With r2SCAN ΔSCF on r2SCAN+rVV10 geometries, we obtain for a surface Ge atom (bonded to 2 Ge, and to O of the adsorbate; 0.8 Å below the adsorbate-free surface's top heavy atom) beside reacted N2O (split into N2 (with no bond to the surface) and O (on Ge)) on Ge(100)-p(2×2) (clean, buckled dimers) (coverage 0.78 per nm²) (remark: a 3p hole stands in for the 3d one; other products may be lower) an initial-state Ge 3d5/2 chemical shift referenced to the substrate signal of 0.69 eV.
With r2SCAN ΔSCF on r2SCAN+rVV10 geometries, we obtain for a Ge atom (bonded to 4 F, and to O of the surface) of intact adsorbed GeF4 on hydroxylated α-Al2O3(0001), with 15.3 bridging OH per nm² (coverage 0.73 per nm²) (remark: not checked against measurements; a 3p hole stands in for the 3d one) a Ge 3d5/2 CLS in the initial-state approximation, relative to Ge bonded to 4 F in an isolated GeF4 molecule of -2.15 eV.